DFT results

* Ag20Au15Sn (space group Pmm2), element: Sn: r2SCAN, calibrated isomer shift δ(¹¹⁹Sn) 2.10 mm/s
* PtSnSe (space group P213), element: Sn: r2SCAN+rVV10, calibrated isomer shift δ(¹¹⁹Sn) 1.97 mm/s